Formula & Symmetry & System & Method & Vacuum work function [eV] \\
\hline
NbW4Mo & #156 & (11-20) surface plane, slab thickness = 4.5 Å & MS-B86bl & 4.4 \\
Hf2MnRh & - & (110)-oriented film, approximately 9 Å thick, with Cu on the outermost Mn sites & PBEsol & 4.1 \\
ZrBi & #129 & (0 0 1) surface plane, slab thickness = 12.5 Å & r2SCAN & 4.4 \\
Ba4Ga & I4/m & (001) surface, 12.5 Å film & SCAN+rVV10 & 2.5 \\